DFT results

r2SCAN+rVV10 run on a shorted capacitor of polar (Pca21) ZrO2 (111) between Ru(0001) electrodes, 6 cation planes thick, hcp Ru strained to fit the film, abrupt single-domain model, polarization counted from cubic fluorite, with 1/2 O removed and 1/2 N added for each outermost cation at its top interface, polarized away from the top interface, planes counted from the interface that the polarization points away from (remark: not checked against measurements) finished: g(EF) for cation layer 1 = 0.076 per eV per cation, g(EF) for cation layer 2 = 0.0040 per eV per cation, g(EF) for cation layer 3 = 0.00025 per eV per cation, g(EF) for cation layer 4 = 0.00033 per eV per cation, g(EF) for cation layer 5 = 0.0056 per eV per cation, g(EF) for cation layer 6 = 0.12 per eV per cation